Simulation summary

compound, space group, case, method, remark, result
rock-salt TiN, Fm-3m, "(110) surface, 7.5 Å film", WC, -, DOS near E_F (about ±0.2 eV) 0.480 states/eV per atom
WSSe, No. 164, "nanosheet, 2L", PBE+D3(BJ), -, cleaving energy 0.57 J/m²
KPd₂O₃, No. 166, "Sr replacing K (Sr(K)), 1/8 substitution", PBEsol, -, total magnetization of the cell 1 Bohr magnetons; maximum site-projected spin moment 0.157 Bohr magnetons
FeF₂, No. 136, "(001) surface, film thickness 4.2 Å", PBE, not the ground state, work function φ 4.20 eV